Computed values

At the r²SCAN level, scheelite-type SrMoO4 (I41/a) shows an electron occupation of the 4d subshell per molybdenum atom of 3.4, a centroid of the occupied Mo 4d PDOS (E_VBM = 0) of -3.54 eV, an electron occupation of the 2p subshell per oxygen atom of 4.9 and a centroid of the occupied O 2p PDOS (E_VBM = 0) of -1.80 eV.

According to r2SCAN+U, CeTa3O9 (C2/m, #12) has an electron occupation of the 2p subshell per oxygen atom of 4.9 and a centroid of the occupied O 2p PDOS (E_VBM = 0) of -4.61 eV.

At the r²SCAN level, CoSnS (Pmn21, #31) shows an electron occupation of the 3p subshell per sulfur atom of 4.5 and an occupied S 3p band centre relative to EF of -4.62 eV.

According to r2SCAN+rVV10, Fr2Pb3I8 (C2/m, #12) has an electron occupation of the 6s subshell per lead atom of 2.0, a centroid of the occupied Pb 6s PDOS (E_VBM = 0) of -6.61 eV, an electron occupation of the 6p subshell per lead atom of 1.6, an electron occupation of the 5p subshell per iodine atom of 5.4 and a centroid of the occupied I 5p PDOS (E_VBM = 0) of -1.11 eV.

At the r2SCAN+rVV10 level, GdSeI (Pmmn) shows an electron occupation of the 5d subshell per gadolinium atom of 1.8, an electron occupation of the 4f subshell per gadolinium atom of 7.1, a centroid of the occupied Gd 4f PDOS (E_VBM = 0) of -4.40 eV, an electron occupation of the 4p subshell per selenium atom of 4.6, a centroid of the occupied Se 4p PDOS (E_VBM = 0) of -1.61 eV and an electron occupation of the 5p subshell per iodine atom of 5.3.

At the r2SCAN+rVV10 level, C18H10Cl2N2O (P-1, #2) shows an electron occupation of the 2p subshell per nitrogen atom of 3.5, a centroid of the occupied N 2p PDOS (E_VBM = 0) of -3.17 eV, an electron occupation of the 3p subshell per chlorine atom of 5.0 and a centroid of the occupied Cl 3p PDOS (E_VBM = 0) of -2.95 eV.

According to r2SCAN+U, Ni2Mn3Ti(PO4)6 (P1) has an electron occupation of the 3p subshell per phosphorus atom of 1.0, a centroid of the occupied P 3p PDOS (E_VBM = 0) of -6.01 eV, an electron occupation of the 2p subshell per oxygen atom of 5.0 and a centroid of the occupied O 2p PDOS (E_VBM = 0) of -3.82 eV.

According to r2SCAN+U, Ac2MnIrO8 (P-1, #2) has an electron occupation of the 3d subshell per manganese atom of 4.8, a centroid of the occupied Mn 3d PDOS (E_VBM = 0) of -4.15 eV, an electron occupation of the 6d subshell per actinium atom of 1.0, a centroid of the occupied Ac 6d PDOS (E_VBM = 0) of -3.28 eV, an electron occupation of the 5f subshell per actinium atom of 0.4 and a centroid of the occupied Ac 5f PDOS (E_VBM = 0) of -2.72 eV.

At the r²SCAN level, V5Ir2Pt4 (Pbam, #55) shows an electron occupation of the 3d subshell per vanadium atom of 3.9, an occupied V 3d band centre relative to EF of -2.09 eV, an electron occupation of the 5d subshell per iridium atom of 7.9, an occupied Ir 5d band centre relative to EF of -3.69 eV, an electron occupation of the 5d subshell per platinum atom of 8.9 and an occupied Pt 5d band centre relative to EF of -4.02 eV.

At the r²SCAN level, Sc2AsTe (R-3m) shows an electron occupation of the 3d subshell per scandium atom of 1.9, an occupied Sc 3d band centre relative to EF of -2.93 eV, an electron occupation of the 4s subshell per arsenic atom of 1.6, an occupied As 4s band centre relative to EF of -11.57 eV, an electron occupation of the 4p subshell per arsenic atom of 4.1 and an occupied As 4p band centre relative to EF of -3.50 eV.

At the r2SCAN+rVV10 level, KZn2TlSb2 (P-3m1, #164) shows an electron occupation of the 3p subshell per potassium atom of 6.0, a centroid of the occupied K 3p PDOS (E_VBM = 0) of -14.67 eV, an electron occupation of the 3d subshell per zinc atom of 10, a centroid of the occupied Zn 3d PDOS (E_VBM = 0) of -7.39 eV, an electron occupation of the 6s subshell per thallium atom of 2.0 and a centroid of the occupied Tl 6s PDOS (E_VBM = 0) of -5.07 eV.

At the r2SCAN+rVV10 level, C4H12I4PtS2 (P21/c, #14) shows an electron occupation of the 5p subshell per iodine atom of 5.3 and a centroid of the occupied I 5p PDOS (E_VBM = 0) of -1.25 eV.